Calculated properties

Task: estimate the rSCAN result for tetragonal CuInSiTe4 (I-4) (remark: doubtful: it includes the strain energy of another functional's geometry).
Answer: E_f -0.24 eV atom⁻¹